Simulation summary

Q: What does r²SCAN+rVV10 give for the (10-11) surface of Mg3Pd4Al2 (space group P-3m1) (10.3 Å film)?
A: The WF is 4.01 eV.

Q: What does r²SCAN+SOC give for the HfTiN (11-20) surface (space group No. 156) (6.2 Å thick layer)?
A: The WF is 3.19 eV.

Q: What does r²SCAN+D3(BJ) give for a sheet of PdBr3 (space group No. 12) (1-layer slab)?
A: The WF is 5.87 eV.

Task: estimate the optB88-vdW result for a (11-20) film of La2Rh (ca. 8 Å thick).
Answer: WF 2.45 eV

Task: estimate the r²SCAN+SOC result for the Sc4RhPd3 (1 1 0) surface (space group No. 123) (6.8 Å thick layer).
Answer: WF 3.76 eV

Task: estimate the r²SCAN result for the W8Mo (1 1 0) surface (space group No. 139) (13.4 Å thick layer).
Answer: WF 4.87 eV

Q: What does HISS give for the RuCo3 (11-20) surface (space group No. 187) (3.8 Å thick layer) (remark: doubtful)?
A: The WF is 4.43 eV.

Task: estimate the HSE result for the CaCoNiGe2 (1 0 0) surface (space group No. 119) (4.0 Å thick layer).
Answer: WF 3.86 eV

Task: estimate the HSEsol result for the MgIn2 (0 1 0) surface (space group No. 8) (5.0 Å thick layer).
Answer: WF 3.96 eV

Task: estimate the HSE result for the In6GaSn2 (1 0 0) surface (space group No. 12) (6.2 Å thick layer).
Answer: WF 4.18 eV

Q: What does GGA-PBEsol give for the Ca2Pd3 (1 0 1) surface (space group No. 127) (10.7 Å thick layer)?
A: The WF is 2.94 eV.

Task: estimate the DFT-LDA result for a sheet of MnRuSe2 (space group P-4m2) (4 layers).
Answer: WF 4.51 eV

Q: What does HSEsol give for the Rh2AgGa2 (1 0 0) surface (space group No. 127) (10.6 Å thick layer) (remark: doubtful)?
A: The WF is 4.46 eV.

Task: estimate the N12 result for the YbPdZn (0 0 1) surface (space group No. 62) (11.7 Å thick layer).
Answer: WF 2.55 eV

Q: What does GGA-PBEsol give for the (11-20) surface of PdNiIn3 (space group P-3m1) (4.4 Å film)?
A: The WF is 4.40 eV.

Q: What does r²SCAN give for the Rh2Pt3 (1 1 0) surface (space group No. 139) (5.8 Å thick layer)?
A: The WF is 5.44 eV.

Task: estimate the GGA-PBEsol result for the (100) surface of Sc2Cr2CSi2 (space group C2/m) (4.2 Å film).
Answer: WF 3.74 eV

Q: What does r²SCAN give for the FeZn2 (0 0 1) surface (space group No. 141) (21.8 Å thick layer)?
A: The WF is 4.37 eV.

Q: What does GGA-PBEsol give for the NiAlGe (1 1 0) surface (space group No. 216) (9.9 Å thick layer)?
A: The WF is 4.71 eV.

Task: estimate the HSE result for the Zr2AuGe2 (1 0 0) surface (space group No. 127) (13.6 Å thick layer).
Answer: WF 3.56 eV

Q: What does mBEEF give for the K2AgNiBr6 (10-10) surface (space group No. 148) (6.3 Å thick layer)?
A: The WF is 6.63 eV.

Q: What does r²SCAN+D3(BJ)-ATM give for the (10-10) surface of CaCu2Al (space group P63/mmc) (7.3 Å film)?
A: The WF is 3.13 eV.

Q: What does r²SCAN give for the AgGa3Al (10-10) surface (space group No. 186) (10.2 Å thick layer)?
A: The WF is 4.20 eV.

Task: estimate the HSE06+D3(BJ) result for a sheet of Bi3Te4 (space group R-3m) (1 layer).
Answer: WF 4.32 eV